DFT results

- ZrZn2 (space group P63/mmc, No. 194): r2SCAN elastic tensor component C11 215 GPa, elastic tensor component C12 74.0 GPa, elastic tensor component C13 66.0 GPa, elastic tensor component C33 192 GPa, elastic tensor component C44 94.3 GPa
- Sr2Mg6Ga3 (space group P-62m, No. 189): r2SCAN elastic tensor component C11 62.5 GPa, elastic tensor component C12 22.3 GPa, elastic tensor component C13 26.4 GPa, elastic tensor component C33 57.7 GPa, elastic tensor component C44 20.5 GPa